formula & space group & theory & result \\
\hline
SiHCl3, 300 °C & - & PBE-D3 & saddle energy on oxide 0.51 eV; reaction energy on oxide -0.35 eV; log10 of the selectivity for oxide -3.77; log10 of the exposure that coats the hole, in Pa·s 2.68 \\
Ca2TiS4 & Cmm2 & r2SCAN & density 2.51 g/cm³ \\